First-principles data

1. MoSe2, two-dimensional (2D) nanosheet, uniaxial ΔL/L0 = +2.4% along the in-plane direction orthogonal to a shortest lattice vector: revPBE theoretical minimum direct energy gap 1.494 eV
2. weberite-type O7TaY3 [C2221]: GGA-PBE orientationally averaged effective hole mass (harmonic average) 1.881 m₀
3. hexagonal C2SiSn [P63mc]: GGA-PBEsol (remark: doubtful: it includes the strain energy of another functional's geometry) formation enthalpy 0.41 eV/atom
4. orthorhombic AlCo2Ho2Mn [Amm2]: GGA-PBE volume per atom 16.7 Å3/atom
5. GeHf5N8 [I-4], +2% biaxial strain in the (001) plane: PET-OMat-S (machine-learned potential) energy relative to the unstrained structure 8.251 meV/atom, average in-plane stress (tensile positive) 4.947 GPa
6. orthorhombic Au2InSb3 [Imm2]: GGA-PBE DOS within ~0.2 eV of EF 0.461 states/eV per atom
7. rhombohedral AsBiGeHg [R3m]: LDA formation enthalpy 0.26 eV/atom
8. tetragonal HfO8TiZr2 [I-42m]: SevenNet-l3i5+D3(BJ) (machine-learned potential) volume per atom 11.1 Å3/atom
9. tetragonal InN2Sc [P4/mmm]: GGA-PBE (remark: doubtful) conduction-band effective mass 0.33 m₀
10. tetragonal PdPtZn2 [P4/mmm]: GGA-PBE (remark: without LO-TO splitting) highest Γ-point phonon frequency 189 cm⁻¹
11. monoclinic Mo2STe7W2 [Pm]: r²SCAN orientationally averaged effective hole mass (harmonic average) 1.849 m₀
12. TiO2 [P42/nmc]: GGA-PBE (remark: without LO-TO splitting) highest Γ-point phonon frequency 633 cm⁻¹ [observed: TiO2 (rutile, P42/mnm): highest zone-centre phonon 826 cm⁻¹ (Raman-active B2g mode)]
13. InGa2N2As [P3m1], -3% biaxial strain in the (11-20) plane: GGA-PBEsol theoretical bandgap 0.00 eV
14. Sc2H3Br3 [R32]: SevenNet-0+D3(BJ) (machine-learned potential) formation enthalpy -1.17 eV/atom
15. Au3Ag2Sn [C2/m], -2.4% biaxial strain in the (001) plane: GGA-PBEsol longest center-to-vertex distance in the Au coordination polyhedron 2.992 Å, out-of-plane strain ε⊥ for the (001) orientation 2.357 %
16. rhombohedral HLiNb2O6 [R3], at a pressure of 1.5 GPa: MACE-MPA-0+D3(BJ) (machine-learned potential) volume per atom 10.0 Å3/atom